## restructured a-SiO<sub>2</sub> terminated by free OH after adsorption of 5.5 HCl molecules per nm², 1.45 nm² cell
rev-vdW-DF2//r²SCAN+rVV10 results
remark: a rebuilt layer, which a real surface needn't reach; one patch of a glass that a learned potential made
shift of the vacuum level from the unmodified surface (against the potential deep in the slab): 0.73 eV

## SrO-terminated tetragonal SrTiO<sub>3</sub>(001), hydroxylated and reconstructed, with bridging OH (two Sr each) and lattice OH, plus 5.0 adsorbed HCl per nm², 1.21 nm² cell
rev-vdW-DF2//r²SCAN+rVV10 results
remark: a rebuilt layer, which a real surface needn't reach
shift of the vacuum level from the unmodified surface (against the potential deep in the slab): 1.46 eV

## (000-1) face of 4H-SiC with one H on each top C atom, after adsorbing 1.0 HCl units per nm², 0.98 nm² cell
rev-vdW-DF2//r²SCAN+rVV10 results
remark: a rebuilt layer, which a real surface needn't reach; on the hexagonally stacked one of this polytype's two terraces; r2SCAN+rVV10 missed its lab check on level shifts
shift of the vacuum level from the unmodified surface (against the potential deep in the slab): 0.71 eV

## Si(111), with one OH on each top Si atom, after replacing 2.6 OH per nm² by F, 1.15 nm² cell
RPBE//r²SCAN+rVV10 results
remark: r2SCAN+rVV10 missed its lab check on level shifts
shift of the vacuum level from the unmodified surface (against the potential deep in the slab): 0.58 eV

## F/H-terminated GaN(10-10) (F on every top Ga, H on every top N) in which 6.1 N nm⁻² have each been exchanged for 3 F, 0.99 nm² cell
RPBE//r²SCAN+rVV10 results
shift of the vacuum level from the unmodified surface (against the potential deep in the slab): 0.31 eV

## diamond(100)-(2×1), with one H on each dimer atom, after replacing 1.0 H per nm² by F, 1.01 nm² cell
rev-vdW-DF2//r²SCAN+rVV10 results
remark: r2SCAN+rVV10 missed its lab check on level shifts
shift of the vacuum level from the unmodified surface (against the potential deep in the slab): 0.29 eV